First-principles data

We ran DFT-r2SCAN on tetragonal KCuMnS₂ in P4₂/mmc and found that its degree of spin polarisation of a current flowing in the best direction is 0.0 %, its largest altermagnetic splitting between spin-up and spin-down bands is 0.00 eV and its mean altermagnetic band splitting is 0.000 eV.